DFT results

Within WC, FePtRh in I4mm, tetragonal (remark: not the ground state; doubtful: it includes the strain energy of another functional's geometry) is found to have an energy of formation of -0.1 eV per atom. Within MACE-MPA-0 (machine-learned potential), ordered Ta<sub>0.5</sub>Nb<sub>0.5</sub>Co in P2<sub>1</sub>/m, monoclinic is found to have an energy of formation of -0.2 eV per atom. Br<sub>6</sub>In<sub>2</sub>KSc in R3, rhombohedral (R3 configuration, 70% heteroatomic pairs) was studied in r2SCAN, where its energy of formation equals -1.6 eV per atom. Within LDA, AlGa<sub>3</sub>S<sub>2</sub>Se<sub>2</sub> in P3m1, trigonal (remark: doubtful: it includes the strain energy of another functional's geometry) is found to have an energy of formation of -0.7 eV per atom. Within HSE06, CoN<sub>5</sub>Zr<sub>4</sub> in I4/m, tetragonal (ferromagnetically ordered) is found to have an energy of formation of -1.6 eV per atom. Within PET-OMat-S (machine-learned potential), TaAlW2Mo2 in I4/mmm is found to have an energy of formation of 0.0 eV per atom. Within optPBE-vdW, GeMo<sub>2</sub>Ni<sub>2</sub>Si<sub>3</sub> in P4mm, tetragonal is found to have an energy of formation of 0.0 eV per atom. AlCuPt<sub>2</sub> in Pmmm, orthorhombic was studied in SevenNet-0 (machine-learned potential), where its energy of formation equals -0.7 eV per atom. SrMnAgP in P4/nmm was studied in PET-OMat-S (machine-learned potential), where its energy of formation equals -0.6 eV per atom. Ba<sub>2</sub>Cd<sub>4</sub>CuIr in Amm2, orthorhombic was studied in SevenNet-l3i5 (machine-learned potential), where its energy of formation equals -0.2 eV per atom. Within vdW-DF2, AgCuF6 in P312 is found to have an energy of formation of -1.4 eV per atom. Within PBEsol, Na2GeI4 in I4/mmm is found to have an energy of formation of -0.9 eV per atom.